Crystal & Case & Method & Remark & Harmonic ΔG_ads at 200 °C, 10 Pa [eV] & Harmonic ΔG_ads at 300 °C, 10 Pa [eV] & Harmonic ΔG_ads at 400 °C, 10 Pa [eV] \\
\hline
Al(N(CH3)2)2Cp adsorbed on Al-terminated Ni2Al3(10-11) & - & RPBE//rev-vdW-DF2 & the same calculation in rev-vdW-DF2 missed its lab check on binding energies; an adsorbate's ring lies on the surface, and has nearly left its metal & 0.48 & 0.85 & 1.22 \\
HCHO adsorbed on the Si/Ti-terminated Ti5Si3(0001) surface & - & optB88-vdW//rev-vdW-DF2 & the same calculation in rev-vdW-DF2 missed its lab check on binding energies; the program warned about an electronic state & -1.84 & -1.58 & -1.32 \\
BH2OC(CF3)(CHC(CF3)(O)) on Rh(100) & - & optB88-vdW//rev-vdW-DF2 & the same calculation in rev-vdW-DF2 missed its lab check on binding energies; a lower, chelated state may have been missed; some starts fell apart, so it may be short-lived & -1.23 & -0.93 & -0.64 \\
adsorbed CH3I on Al-terminated NiAl(100) & - & optB88-vdW//rev-vdW-DF2 & the same calculation in rev-vdW-DF2 missed its lab check on binding energies & 0.32 & 0.54 & 0.75 \\
adsorbed cyclo-CH(CH3)CH2CH2CH2CH2 on the Si-terminated (210) surface of HfSi (indexed with b < c < a) & - & r2SCAN+rVV10//rev-vdW-DF2 & the same calculation in rev-vdW-DF2 missed its lab check on binding energies & 0.55 & 0.81 & 1.06 \\
Al(CH3)ClI adsorbed on Al-terminated D023-ZrAl3(110) & - & r2SCAN+rVV10//rev-vdW-DF2 & the same calculation in rev-vdW-DF2 missed its lab check on binding energies; some starts fell apart, so it may be short-lived & -0.76 & -0.49 & -0.22 \\
CO adsorbed on the Al/Ru-terminated RuAl(110) surface & - & RPBE//rev-vdW-DF2 & the same calculation in rev-vdW-DF2 missed its lab check on binding energies & -0.75 & -0.53 & -0.30 \\
SiCl4* on Ni(111) & - & optB88-vdW//rev-vdW-DF2 & the same calculation in rev-vdW-DF2 missed its lab check on binding energies & 0.60 & 0.83 & 1.05 \\
PH3 adsorbed on the Si-terminated (10-11) surface of hexagonal MoSi2 & - & optB88-vdW//rev-vdW-DF2 & the same calculation in rev-vdW-DF2 missed its lab check on binding energies & 0.31 & 0.55 & 0.79 \\
NH3 on Al/Cu-terminated θ-CuAl2(101) & - & optB88-vdW//rev-vdW-DF2 & the same calculation in rev-vdW-DF2 missed its lab check on binding energies & 0.30 & 0.52 & 0.74 \\
Al(CH3CH(CH2)CH3)2(iPr-amd) adsorbed on Al/Cu-terminated η2-CuAl(001) (axes b < c < a) & iPr-amd: N,N'-diisopropylacetamidinate & r2SCAN+rVV10//rev-vdW-DF2 & the same calculation in rev-vdW-DF2 missed its lab check on binding energies; some starts fell apart, so it may be short-lived & 0.30 & 0.67 & 1.03 \\
IrO3 adsorbed on Ir(100) & - & optB88-vdW//rev-vdW-DF2 & the same calculation in rev-vdW-DF2 missed its lab check on binding energies; some starts fell apart, so it may be short-lived & -2.43 & -2.13 & -1.84 \\